YAg$_{8}$Al$_{4}$ (I4/mmm, No. 139); r2SCAN; states at the Fermi level per eV per atom of its element (Y 4d): 1.00; states at the Fermi level per eV per atom of its element (Ag 4d): 0.050; states at the Fermi level per eV per atom of its element (Al 3p): 0.33
CaLa$_{2}$Mg$_{3}$ (P4/mmm, No. 123); r2SCAN; states at the Fermi level per eV per atom of its element (Ca 3d): 0.62; states at the Fermi level per eV per atom of its element (La 5d): 1.13; states at the Fermi level per eV per atom of its element (La 4f): 0.11
Pd$_{2}$Bi$_{3}$ (R$\bar{3}$c, No. 167); r2SCAN+rVV10; states at the Fermi level per eV per atom of its element (Pd 4d): 0.25; states at the Fermi level per eV per atom of its element (Bi 6s): 0.058; states at the Fermi level per eV per atom of its element (Bi 6p): 0.56
Cu$_{3}$FeS$_{4}$ (I$\bar{4}$2m, No. 121); r2SCAN; states at the Fermi level per eV per atom of its element (Cu 3d): 0.47; states at the Fermi level per eV per atom of its element (Fe 3d): 0.16; states at the Fermi level per eV per atom of its element (S 3p): 0.51